* dangling bond of a carbon antisite (top-layer silicon site, bonded to three carbon atoms) near the polar-face 4H-SiC–SiO2 interface of model 4, 0.9 Å into the 4H-SiC from interface 1, the Si face, (0001), of 4H-SiC against SiO2, total charge +1, reaction: C-H + H on an anion → bare C + H2: r²SCAN (remark: one path at one site in one model; the reactants have a lower arrangement; the same calculation in HSE06 missed its lab check) energy of the initial state relative to the neutral dangling bond alone, H2 in the gas and a hole at the valence edge of 4H-SiC -1.81 eV